First-principles data

a-GaZnO (Ga:Zn = 5:1), Ga atom (neighbours O at 1.83, 1.83 and 1.88 Å; H at 1.62 and 2.17 Å; nearest metal Ga at 3.05 Å; 1.62 Å from the defect) at an O vacancy holding two H (charge 0; as two H on metals; the missing O was bonded to 3 Ga; nearest metals Ga at 1.7 Å, Ga at 1.9 Å, Ga at 2.3 Å, Ga at 3.3 Å and Ga at 3.4 Å) by LAK on r²SCAN geometries (remark: such values missed their lab check; a learned potential made the glass) -> quadrupole coupling C_Q of ⁷¹Ga 18.8 MHz, field-gradient asymmetry η 0.47